Compound; Space group; Case; Functional; Remark; Result
HF-mediated Si–Ge bond scission in the SiGe model cluster Si(OH)F2-GeH3 in water; -; 3 additional explicit water molecules, 1 M etchant, associative mechanism; ωB97M-V/SMD//B3LYP-D4; this method missed its lab check; "ΔEel(separated reactants → reactant complex) -30.6 kJ mol⁻¹; electronic energy of TS1 (Si–F bond formation and 2 H transfers) relative to the separated reactants -17.2 kJ mol⁻¹; relative electronic energy of the adduct intermediate (separated reactants set to zero) -49.2 kJ mol⁻¹; Eel(TS2, Si–Ge breaking and 2 H transfers) − Eel(separated reactants) 24.1 kJ mol⁻¹; Eel(product complex) − Eel(separated reactants) -121.8 kJ mol⁻¹"
amorphous In-Zn oxide (In:Zn = 1:2); -; "Zn atom (bonded to 3 O and 1 H; to 4 O without the defect; 1.82 Å from the defect) at an O vacancy holding one H (charge +1; as H on metal; the missing O was bonded to 4 Zn; nearest metals Zn at 1.8 Å, Zn at 1.8 Å, Zn at 2.0 Å, Zn at 2.4 Å and Zn at 3.1 Å)"; DFT (r2SCAN); "not checked against measurements; a learned potential made the glass; without the cell's charged background, about 0.2 eV higher per unit of positive charge; with the core hole its sign may differ"; "initial-state Zn 1s core-level shift (CLS) from the mean Zn binding energy in the defect-free film 0.53 eV; initial-state Zn 1s core-level shift (CLS) from the same atom's binding energy in the pristine structure 0.85 eV"
monoclinic HfO2; P2_1/c; Va_O–H_i complex, 3-coordinate O site, mean O–Hf bond length 2.08 Å, spin-only moments 1 μB (charge +2) and 0 μB (charge +1), charge +1 in a higher-lying local minimum; DFT (r2SCAN); "one charge is never the lowest (negative U); the pair isn't bound at some charges; this method missed its lab check"; "charge-state transition level (2+/1+) referenced to the VBM 3.26 eV; charge-state transition level (2+/1+) under the CBM 1.33 eV"
atomic N adsorbed on InP(100)-(2×2), ending in P dimers with one H each; -; coverage 0.72 per nm², reacted: NH (with H from the surface, on In and P); rev-vdW-DF2//r²SCAN+rVV10; "not checked against measurements; other products may be lower"; reaction energy for chemisorption from the gas, with reaction at the surface (negative = exothermic) -4.46 eV
hydroxylated α-cristobalite SiO2(101) (single silanols, 4.9 OH/nm²); -; "C atom (in C6H17HfN2S; bonded to 3 H and C; one of 2 alike) of the adsorbed product of the step O-Hf(NEtMe)3* + H2S → O-Hf(NEtMe)2(SH)* + HNEtMe (earlier: Hf(NEtMe)4 binds at O-H and loses NEtMe as HNEtMe), coverage = 0.61/nm2"; HSE06 ΔSCF on r²SCAN+rVV10 geometries; "not checked against measurements; the product may have lower forms"; C 1s core-level shift vs. C bound to 3 H and another C in gas-phase TEMAH -0.42 eV
bromellite (BeO); -; B_Be–Va_Be complex, charge -1, atom: B with 4 O at 1.42 to 1.55 Å, part of the defect; HSE06 ΔSCF on r²SCAN geometries; such values missed their lab check, which had only other elements; B 1s BE shift referenced to the boron-on-beryllium defect with charge +1 -1.50 eV
cubic Al; Fm-3m; randomly distributed Ti_Al substitutional defects, c = 2.9/100 per lattice site, no phonons, direction-averaged; LDA + Kubo-Greenwood on PBEsol geometries; -; "residual (zero-temperature) resistivity 14.1 μΩ·cm; specific residual resistivity of the defects ρ0/c 4.9 μΩ cm per % of sites"
Int-1 in the solution-phase oxidation of the Si-Ge bond in the SiGe model SiH(OH)2-GeH3 by H2SO5 in water; -; "3 further explicit waters, etchant at 1 mol/L, its parts already together, multistep oxidation; at this point: adduct"; B3LYP-D4/C-PCM; -; Si-Ge bond distance (bond to the leaving group) 2.405 angstrom